Simulation summary

interstitial O near the interface of SiO2 on the polar faces of 4H-SiC (model 3), 4.6 Å into the 4H-SiC from interface 1, the Si face, (0001), of 4H-SiC against SiO2, bonded to 1 C + 1 Si at charge 0, bonded to 3 Si at charge -2 by HSE06 (remark: one site in one model; this method missed its lab check) => Fermi-contact term A$_{iso}$ for Si-29, atom of highest spin density, q = -1 -72.8 MHz